According to rev-vdW-DF2, the band of the O-H stretch of hydrogen-bonded OH bonded to Hf and Si (one mode per cell) at the reacting site before the step O-HfCl3* + H → O-HfCl2* + HCl (earlier: HfCl4 binds at O-H and loses Cl as HCl) on α-cristobalite SiO2(101) with 4.9 single silanols per nm² (1.6 nm² cell) (remark: not checked against measurements) has an infrared band strength per cell for out-of-plane polarisation of 0.7 km/mol.